Formula	System	Theory	Ir–N bond distance (reacting bond, first reactant) [Å]	Mayer bond order of the reacting Ir-N bond in the first reactant	Hirshfeld atomic charge on iridium in reactant 1 [e]	d(H–Cl) of the reacting bond in the second reactant [Å]	Mayer bond index for the H-Cl bond that reacts in the second reactant
gas-phase elimination of N,N'-dimethylacetamidine from Ir(Me-amd)(CO)₂ + HCl, forming IrCl(CO)₂	HMe-amd: N,N'-dimethylacetamidine, Me-amd: N,N'-dimethylacetamidinate	ωB97X-D3(BJ)	2.08	1.02	0.06	1.28	0.99